r²SCAN ΔSCF on HSE06 geometries run on (001) silicon with Hf0.5Zr0.5O2 over an interlayer of SiO2, O atom (bonded to 1 Hf at 2.02 Å and 2 Zr at 2.16 to 2.23 Å; 1.9 Å into the amorphous Hf0.5Zr0.5O2 from the SiO2/Hf0.5Zr0.5O2 interface nearest the channel's lower face) in a stack (remark: atoms' shifts narrowly missed their lab check; one small model of the interface; includes this model's interface dipole) finished: ΔEB(O 1s) relative to the average inside the amorphous SiO2 on the upper channel face = -1.85 eV